Computed values

the reaction Mo(CH3C(CH2)(CH3)N)* → Mo* + CH3C(CH2)(CH3)N* on Mo(321)
functional: r2SCAN+rVV10//rev-vdW-DF2
remark: the same calculation in rev-vdW-DF2 missed its lab check; an earlier saddle may be higher
ETS − EIS, with the adsorbed reactant as initial state: 0.76 eV

unsupported (111) nanosheet comprising 8 cationic layers of m-ZrO2 (P21/c), each surface carrying 4 added H2O per 49 Å²
functional: r2SCAN+rVV10
remark: not checked against measurements
⟨dM–OH⟩ for surface μ_2-OH: 2.17 Å
average net charge from Bader analysis of surface OH attached to 2 metal centers: -0.70 e
⟨dM–H2O⟩ for 1-coordinate surface H2O: 2.40 Å
average Bader charge per surface H2O with 1 cation neighbor: 0.01 e